First-principles data

Te2 Zr3 [I4/mmm] was studied in PET-OMAD-S (machine-learned potential) (remark: doubtful: it includes the strain energy of another functional's geometry), where its ΔH_f equals -0.74 eV per atom.